With rev-vdW-DF2, we obtain for the reaction HCOOH* → COOH* + H* on Ru(0001) precovered with 11.8 O per nm² (1.02 nm² cell) (remark: this method missed its lab check on clean surfaces' barriers) an activation barrier from the adsorbed reactant of 1.14 eV, a reverse activation barrier from the separately adsorbed products of 0.80 eV, an energy of the transition state relative to the gas-phase reactant of 0.52 eV and an energy of the transition state less that on the clean surface, both relative to the gas of 1.13 eV.
Calculations on the reaction N2H4* → NH2NH* + H* on Mo(111) with optB88-vdW//rev-vdW-DF2 (remark: the same calculation in rev-vdW-DF2 missed its lab check) yield an activation barrier from the adsorbed reactant of 0.50 eV and an energy of the transition state relative to the gas-phase reactant of -0.96 eV.
Calculations on the reaction cyclo[CCHCHCHCH]* → CHCHCHCHC* on Si-terminated tetragonal MoSi2(112) with rev-vdW-DF2 (remark: this method missed its lab check; the barrier may be too low, as DFT didn't follow the whole path) yield an activation barrier from the adsorbed reactant of 0.82 eV.
With RPBE//rev-vdW-DF2, we obtain for Co(CH2CHCH2)(CO)2* → Co(CH2CHCH2)(CO)* + CO* on Co(0001) (remark: the saddle has no imaginary mode on a rigid slab) an activation barrier from the adsorbed reactant of 0.27 eV.
Calculations on Ta(NH3)F2* → TaF2* + NH3* on TaN(10-11) (ε phase, N-term.) with RPBE//rev-vdW-DF2 (remark: the barrier may be too low, as DFT didn't follow the whole path) yield an activation barrier from the adsorbed reactant of 0.46 eV.
With optB88-vdW//rev-vdW-DF2, we obtain for the reaction Rh(cod)(Cp)* → Rh(cyclo[CCHCHCHCH])(cod)* + H* on Rh(211) (cod: 1,5-cyclooctadiene) (remark: the same calculation in rev-vdW-DF2 missed its lab check) an activation barrier from the adsorbed reactant of 0.62 eV and an energy of the transition state relative to the gas-phase reactant of -2.45 eV.
With rev-vdW-DF2, we obtain for the reaction CH3C* → CH2C* + H* on Ni(111) (remark: this method missed its lab check) an activation barrier from the adsorbed reactant of 0.91 eV.
With optB88-vdW//rev-vdW-DF2, we obtain for SiH2CH3(a) → CH3(a) + SiH2(a) at the Si-terminated Mo3Si(110) surface (remark: the same calculation in rev-vdW-DF2 missed its lab check) an activation barrier from the adsorbed reactant of 0.99 eV.
Calculations on the reaction N(CH3)2* → CH3NCH2* + H* on Si-terminated C54-TiSi2(111) with r2SCAN+rVV10//rev-vdW-DF2 (remark: the same calculation in rev-vdW-DF2 missed its lab check) yield an activation barrier from the adsorbed reactant of 1.29 eV.
With optB88-vdW//rev-vdW-DF2, we obtain for the reaction AlH* → Al* + H* on Al-terminated θ-CuAl2(001) (remark: the same calculation in rev-vdW-DF2 missed its lab check) an activation barrier from the adsorbed reactant of 0.43 eV.
Calculations on Ni(CH2CHCH2)(ads) → Ni(CH2CCH2)(ads) + H(ads) on Ni-terminated δ-Ni2Si(100) (axes b < a < c) with optB88-vdW//rev-vdW-DF2 (remark: the same calculation in rev-vdW-DF2 missed its lab check; the barrier may be too low, as DFT didn't follow the whole path) yield an activation barrier from the adsorbed reactant of 1.00 eV.
With RPBE//rev-vdW-DF2, we obtain for the reaction SiFN(CH3)2* → SiN(CH3)2* + F* on Ni/Si-terminated NiSi(111) (remark: the surface itself rearranges) an activation barrier from the adsorbed reactant of 0.75 eV.